Pca2_1 HfO₂ (111) slab in vacuum (5 cation layers), polar along c, added Cl⁻/H⁺ ion pairs at 1 per 45 Å² cell, anion on the positive face and cation on the negative / one-shot HSE06 on r2SCAN+rVV10 orbitals and geometries (remark: not checked against measurements; sensitive to the arrangement of H) / ionization potential change ΔI compared with the bare slab (bulk valence band top to vacuum level, both faces averaged): -0.17 eV
Pca2_1 ZrO₂ (101) slab in vacuum (8 cation layers), polarization along c, NH₃ adsorbed on both sides, 3 per side per 37 Å² surface cell / one-shot HSE06 on r2SCAN+rVV10 orbitals and geometries (remark: not checked against measurements; it may have no barrier to the lower form; sensitive to the arrangement of H; only metastable) / ionization potential change ΔI compared with the bare slab (bulk valence band top to vacuum level, both faces averaged): -1.66 eV
a free-standing (110) film of 8 cation layers cut from polar orthorhombic (Pca21) Hf0.5Zr0.5O2, polar axis c, Hf and Zr in alternate planes, with 3 × (O replaced by NH) on each face per 37 Å² cell / one-shot HSE06 on r2SCAN+rVV10 orbitals and geometries (remark: not checked against measurements; sensitive to the arrangement of H) / ionization potential change ΔI compared with the bare slab (bulk valence band top to vacuum level, both faces averaged): 0.01 eV